First-principles data

With r2SCAN+rVV10 on r2SCAN geometries, we obtain for an added K atom in a-Y₂Si₂O₇ (E_F at midgap) (remark: not checked against measurements; a learned potential made the glass) an equilibrium charge state of 1 e. Calculations on an extra Rh atom in amorphous Si2N2O (Fermi level at mid-gap) with r2SCAN+rVV10 on r2SCAN geometries (remark: not checked against measurements; a learned potential made the glass; no lower charge was tried) yield an equilibrium charge state of -1 e. Calculations on an extra Sn atom in amorphous ZrO2 (Fermi level at mid-gap) with r²SCAN (remark: not checked against measurements; a learned potential made the glass) yield an equilibrium charge state of 4 e. With HSE06 on r2SCAN geometries, we obtain for perfect 60° dislocation with an interstitial Ge at its core, in Si (space group Fd3̄m, #227) (Burgers vector 1/2⟨110⟩, line along ⟨110⟩, glide plane (111), core structure: glide set, with a 5/7 ring and its core atoms paired along the line, one defect per 15.4 Å of line) (remark: not checked against measurements) an equilibrium charge state q at the dislocation core for E_F = E_VBM + E_g/2 of 0.00 e, a most stable charge state in the bulk with the Fermi level at mid-gap of 2 e and an ε(+2/0) − E_VBM in the bulk of 0.63 eV. Calculations on an added Li atom in a-TeO₂ (E_F at midgap) with r2SCAN+rVV10 on r2SCAN geometries (remark: not checked against measurements; a learned potential made the glass) yield an equilibrium charge state of 1 e. With HSE06 on r2SCAN geometries, we obtain for an extra Rh atom in amorphous La2O3 (Fermi level at mid-gap) (remark: not checked against measurements; a learned potential made the glass) an equilibrium charge state of 1 e. Calculations on an extra Ag atom in amorphous Si4O5N2 (Fermi level at mid-gap) with DD-PBE0 on r2SCAN geometries (remark: not checked against measurements; a learned potential made the glass) yield an equilibrium charge state of 1 e. Calculations on Si_P at the P core of the 30° Shockley partial dislocation in GaP (space group F4̄3m, #216) (Burgers vector 1/6⟨112⟩, line along ⟨110⟩, glide plane (111), core structure: glide set, with its core atoms paired along the line, one defect per 15.4 Å of line) with HSE06 on r2SCAN geometries (remark: not checked against measurements) yield an equilibrium charge state q at the dislocation core for E_F = E_VBM + E_g/2 of -1 e, a most stable charge state in the bulk with the Fermi level at mid-gap of -1 e and an ε(0/-1) − E_VBM in the bulk of 0.14 eV. Calculations on Ag on Ge's site at the perfect screw dislocation in Ge (space group Fd-3m) (Burgers vector 1/2⟨110⟩, line along ⟨110⟩, core structure: glide set, reconstructed with a double period, one defect per 16.1 Å of line) with HSE06 on r2SCAN geometries (remark: not checked against measurements; an electronic state is unsure) yield a stable q (core site, E_F 48% of the way from VBM to CBM) of -1 e, an equilibrium charge state q in the bulk for E_F = E_VBM + 48% of E_g of -1 e, a charge transition level ε(0/-1) at the dislocation core, relative to the bulk VBM of 0.25 eV, an ε(+1/0) − E_VBM in the bulk of 0.10 eV, an ε(0/-1) − E_VBM in the bulk of 0.21 eV and an ε(-1/-2) − E_VBM in the bulk of 0.53 eV. Calculations on a single Mo interstitial in bond-switching amorphous SiO₂ of ordinary density (E_F at midgap) with HSE06 on r2SCAN geometries (remark: not checked against measurements; the glass is a bond-switching model) yield an equilibrium charge state of 1 e. With PBEsol on r2SCAN geometries, we obtain for an extra Ni atom in amorphous As2Se3 (Fermi level at mid-gap) (remark: the same calculation in r2SCAN missed its lab check; a learned potential made the glass; the guest binds to a flaw of the glass in some cells) an equilibrium charge state of 0.00 e. Calculations on an added Ni atom in a-La₂Si₂O₇ (E_F at midgap) with r2SCAN+rVV10 on r2SCAN geometries (remark: not checked against measurements; a learned potential made the glass) yield an equilibrium charge state of 1 e. Calculations on Au_Ga at the As-core Lomer edge dislocation in GaAs (space group F4̄3m, #216) (Burgers vector 1/2⟨110⟩, line along ⟨110⟩, glide plane (001), core structure: 5/7 ring, one defect per 16.0 Å of line) with HSE06 on r2SCAN geometries (remark: not checked against measurements; the crystal between the cell's cores is strongly sheared) yield a stable q (core site, E_F 47% of the way from VBM to CBM) of -2 e, an equilibrium charge state q in the bulk for E_F = E_VBM + 47% of E_g of -1 e, an ε(+1/0) − E_VBM in the bulk of 0.02 eV, an ε(0/-1) − E_VBM in the bulk of 0.36 eV and an ε(-1/-2) − E_VBM in the bulk of 0.70 eV. Calculations on an extra Sc atom in amorphous Si2N2O (Fermi level at mid-gap) with r²SCAN (remark: not checked against measurements; a learned potential made the glass; the guest binds to a flaw of the glass in some cells) yield an equilibrium charge state of 1 e. With HSE06 on r2SCAN geometries, we obtain for W substituting for Si at the 90° Si-core basal Shockley partial in SiC (space group P6₃mc, #186) (4H polytype, Burgers vector 1/3⟨1-100⟩, line along ⟨11-20⟩, glide plane (0001), core structure: glide set, with the double-period reconstruction, one defect per 12.3 Å of line) (remark: not checked against measurements) an equilibrium charge state q at the dislocation core for E_F = E_VBM + E_g/2 of 0.00 e, a most stable charge state in the bulk with the Fermi level at mid-gap of 1 e, a charge transition level ε(+2/+1) at the dislocation core, relative to the bulk VBM of 0.67 eV, a charge transition level ε(+1/0) at the dislocation core, relative to the bulk VBM of 1.56 eV, a charge transition level ε(0/-1) at the dislocation core, relative to the bulk VBM of 2.74 eV and an ε(+2/+1) − E_VBM in the bulk of 1.03 eV. With HSE06 on r2SCAN geometries, we obtain for an extra Mo in BPSG doped at 3 B and 2 P per 14 Si (E_F at midgap) (remark: not checked against measurements; the glass is a bond-switching model; no lower charge was tried) an equilibrium charge state of 1 e.